According to HISS, O interstitial in low-density amorphous InGaZnO4 (4.75 g/cm³) (at a site where it rests at charge 0 as a peroxide ion, with O bonded to Ga at 1.90 Å, In at 2.28 Å, and O bonded to Zn at 2.15 Å, In at 2.25 Å, In at 2.26 Å) (remark: a learned potential made the glass; not checked against measurements, and a related check on crystals missed; a single hole may be bound too weakly; one site in one model; includes a lasting rearrangement of the glass) has an effective U of the defect of -0.87 eV.
At the transition-state theory on rev-vdW-DF2//r2SCAN+rVV10 level, the etch step *IrBr2 + *Br → IrBr3(g) (the Ir is an adatom, and takes Br from the terrace) on Ir(111) with 1.0×10¹⁴ cm⁻² Br adsorbed on the terrace (surface unit cell of 1.02 nm²) (remark: not checked against measurements; a higher saddle may lie on the way; the products lie above the transition state) shows a log10 of the rate coefficient for barrier crossing in s⁻¹ at 25 °C of 9.5, a log10 of the rate coefficient for barrier crossing in s⁻¹ at 250 °C of 11.0 and a log10 of the rate coefficient for barrier crossing in s⁻¹ at 600 °C of 11.7.
At the PBEsol at r2SCAN's lattice level, a nearest-neighbor V_O–H_i pair in alpha-Al2O3 (R-3c, rhombohedral) (charge -1, C1 symmetry, local vibrational mode: the highest of 3, mainly a stretch of Al-H) (remark: rough, as the stretch pulls hard on its neighbours) shows a harmonic vibrational frequency of 2068 cm-1.
At the PBEsol ΔSCF on r2SCAN+rVV10 geometries level, a surface Hf atom (bonded to 6 O, and to O of the adsorbate; 3.3 Å below the adsorbate-free surface's top heavy atom) beside intact adsorbed EtOH on non-crystalline HfO2 carrying 6.7 OH per nm² of surface (θ = 0.84 nm⁻²) (remark: its lab check passed, but had no case like this; one small patch, and a learned potential made the glass; its calibration, in a metal, may not carry over; less sure for a transition metal in a compound) shows an E_B(Hf 4f7/2) (adsorbate-free surface E_vac = 0, calibrated to one experimental line) of 20.45 eV.
At the HSE06 level, a F_i center in Dy2O3 (Ia-3, cubic) (remark: a lower state may be missing; the host's gap may be too narrow; this method missed its lab check; 4f levels left out) shows an ε(0/−1) − E_v of 0.51 eV and an E_c − ε(0/−1) of 4.96 eV.
At the harmonic transition-state theory on rev-vdW-DF2 level, Cu(C2H5)* → Cu(C2H4)* + H* on the Al-terminated θ-CuAl2(001) surface (remark: this method missed its lab check on barriers; the barrier may be too low, as DFT didn't follow the whole path) shows a log10 k_f(200 °C) in s⁻¹ of 4.8, a log10 k_f(300 °C) in s⁻¹ of 6.1, a log10 k_f(400 °C) in s⁻¹ of 7.1 and a log10 k_b (s⁻¹ per site, unit coverages) at 300 °C of 7.5.
At the rev-vdW-DF2//r2SCAN+rVV10 level, initially bare Cu(111), after adsorbing 4.6 N per nm² (0.66 nm² cell) (remark: a rebuilt layer, which a real surface needn't reach; r2SCAN+rVV10 missed its lab check on level shifts) shows an E_vac − E_F of 5.32 eV and a modification-induced work function change, ΔΦ of 0.26 eV.
According to ωB97M-V//ωB97X-D3(BJ), gaseous CHCl=CHCl (name: (Z)-1,2-dichloroethylene) (remark: not checked against measurements) has an EA_ad (anion greatly elongated) of 0.04 eV and a vertical photodetachment energy of the anion (markedly stretched structure) of 2.68 eV.